compound  symmetry  system  method  density of states within about 0.2 eV of the Fermi level [states/eV per atom]
BAs  -  (110) film, about 12 Å thick, with Sb for the outermost As  WC  0.062
tetragonal Hf3Se2  #139  isolated sheet, number of layers: 2  HSE06+D3(BJ)  0.239